DFT results

With r2SCAN meta-GGA, we obtain for neutral V_{Ni} in Hf₄Ni₃Pd₉ [P6̄m2] a vacancy-induced Δμ_tot of 0.00 μB.
With r2SCAN+rVV10, we obtain for neutral V_{O} in Ba₃AuO₄ [Cmmm] a vacancy-induced Δμ_tot of 0.00 μB.
Calculations on neutral V_{I} in tetragonal CsAuI₃ perovskite [I4/mmm] with r2SCAN+rVV10 yield a vacancy-induced Δμ_tot of 1 μB.
Calculations on neutral Vac_{C} in Ti₂TaV₃C₄ [R3̄m] with r2SCAN meta-GGA yield a vacancy-induced Δμ_tot of 0.00 μB.
With r2SCAN meta-GGA, we obtain for neutral V_{Sc} in ScZn [Pm3̄m] a vacancy-induced Δμ_tot of 0.00 μB.
With r2SCAN meta-GGA, we obtain for neutral V_{Ni} in TaNi₂Pd [I4/mmm] a vacancy-induced Δμ_tot of 0.00 μB.
With r2SCAN+rVV10, we obtain for neutral V_{In} in LiIn₅Se₄S₄ [F4̄3m] (remark: unsure) a vacancy-induced Δμ_tot of 0.00 μB.
Calculations on neutral V_{Pt} in Mg₁₆Pt₉ [F4̄3m] with r2SCAN meta-GGA yield a vacancy-induced Δμ_tot of 0.00 μB.